Computed values

At the WC level, InHgO (space group Cmme) (at 9 GPa) (remark: doubtful) shows a volume of 16.9 Å³/atom.
At the PBEsol level, SnSiC2 (space group P3m1) shows a hole mass (harmonic mean over directions) of 0.477 m_e, a shear modulus (Hill average) of 116.8 GPa, a Young's modulus (Hill average) of 284.9 GPa, an elastic constant C11 of 333.6 GPa and an elastic constant C12 of 96.47 GPa.
At the LDA level, a two-dimensional crystal of ordered Hf₀.₅Zr₀.₅NBr (in-plane uniaxial ε = +6%, ⊥ shortest lattice translation, other dimensions kept constant) shows a calculated smallest direct gap of 1.994 eV.
According to LDA, ordered Sn₀.₇₅Si₀.₇₅Ge₀.₅C (space group P3m1) (remark: doubtful: it includes the strain energy of another functional's geometry) has a formation energy of 0.50 eV/atom.
At the r²SCAN level, fluorite SiO₂ shows an energy relative to the P41212 structure of 1337 meV/atom.
At the PET-OMat-S (machine-learned potential) level, beta-HGaO₂ (space group Pmn2₁) ((001)-plane biaxial strain: +1%) shows an energy relative to the unstrained cell of 1.508 meV/atom and a mean in-plane stress, positive in tension of 2.852 GPa.
At the PW91 level, K5LiF6 (space group P-3m1) shows a formation energy of -2.88 eV/atom.
At the AM05 level, ordered Sn₀.₂₅Si₀.₇₅ (space group R3m) (+1.5% [112̄0] uniaxial strain, lateral dimensions fixed) (remark: without LO-TO splitting) shows a highest zone-center phonon of 465 cm-1.